Computed values

monoclinic B$_{2}$NP (Cm)
functional: GFN1-xTB (tight binding)
bulk modulus B: 227 GPa

monoclinic RhCoCuNi (C2)
functional: SevenNet-0 (machine-learned potential)
bulk modulus B: 204 GPa

rock-salt MnTe, lattice fixed to that of CrTe
functional: PET-OMat-S (machine-learned potential)
bulk modulus B: 60 GPa
measured: unstrained MnTe (P63/mmc): bulk modulus 54 GPa

trigonal WZrC$_{2}$ (P3m1)
functional: MACE-MPA-0 (machine-learned potential)
bulk modulus B: 192 GPa